First-principles data

MgCo2In (space group Fm-3m) by GGA-PBEsol → bulk elastic modulus 135 GPa
Ti3Rh2Ag (space group P4/mmm) by GGA-PBEsol → bulk elastic modulus 164 GPa
Y3RhZn2 (space group P4/mmm) by GGA-PBEsol → bulk elastic modulus 80 GPa
tetragonal Ti2N2O (space group No. 139) by PET-MAD-S 1.6 (machine-learned potential) → bulk elastic modulus 162 GPa
hexagonal TiVP (space group No. 189) by MACE-MPA-0 (machine-learned potential) → bulk elastic modulus 211 GPa
monoclinic HfZr2Ti6CN2 (space group No. 8) by PET-OMat-S (machine-learned potential) → bulk elastic modulus 130 GPa
YTaN2 (space group P63/mmc) by MACE-MPA-0 (machine-learned potential) → bulk elastic modulus 268 GPa
fluorite-type PbF2 by AFQMC → bulk elastic modulus 80 GPa [expt.: bulk modulus 60.7 GPa (β)]